First-principles data

Within HSE06 hybrid DFT, YZn2Ga2 [P4/nmm] is found to have a computed band gap of 0.00 eV.

LaNi₂GeN [Cmcm, No. 63] was studied in HSE06 hybrid DFT, where its computed band gap equals 0.00 eV.

Within HISS, the (001) surface of ScAgSe2 [P212121] (13.1 Å film) is found to have a computed band gap of 2.10 eV.

Experimentally, bulk Ga2O3 (β, C2/m) has an optical gap of 4.55 eV (single crystal, (010) face, UV transmission). Within TM, the (010) surface of Ga2O3 [Pbcn] (5.0 Å film) is found to have a computed band gap of 1.43 eV.

The (100) facet of CaAuIn [Pnma, No. 62] (3.6 Å film) was studied in HSE12, where its computed band gap equals 0.00 eV.

The (010) facet of PtNi₅Al₆ [Cmmm, No. 65] (12.3 Å film) was studied in r2SCAN meta-GGA, where its computed band gap equals 0.00 eV.

Within HSE06 hybrid DFT, the (10-10) facet of Sc₂TiB₆ [P6/mmm, No. 191] (13.9 Å film) is found to have a computed band gap of 0.00 eV.

Within HSE06 hybrid DFT, the (001) facet of Hf₂Zr₂C₃ [P-1, No. 2] (11.2 Å film) is found to have a computed band gap of 0.00 eV.

Within HSE06 hybrid DFT, La₂Fe₂SiGe₃ [Pm, No. 6] is found to have a computed band gap of 0.00 eV.

Within HSE06 hybrid DFT, the (11-20) facet of Ni₃GeSi [P-6m2, No. 187] (5.7 Å film) is found to have a computed band gap of 0.00 eV.

The (100) facet of Na₂InGaSe₄ [I-4, No. 82] (13.4 Å film) was studied in r2SCAN meta-GGA, where its computed band gap equals 1.74 eV.

Within HSE06 hybrid DFT, the (001) facet of ferropseudobrookite (FeTi₂O₅) (10.0 Å film) is found to have a computed band gap of 2.11 eV.

Within PBEsol+DMFT, a (010)-oriented film of FeCo₅ (about 10 Å thick, with Pt for the outermost Co) is found to have a computed band gap of 0.00 eV.

Within HSE06 hybrid DFT, MgCdS2 [Pmc21] is found to have a computed band gap of 3.25 eV.

Within DFT (PBEsol), the (10-11) facet of hexagonal ZrO (5.2 Å film) is found to have a computed band gap of 0.00 eV.

The (100) facet of Co₈Al [I4/mmm, No. 139] (11.1 Å film) was studied in r2SCAN+rVV10, where its computed band gap equals 0.00 eV.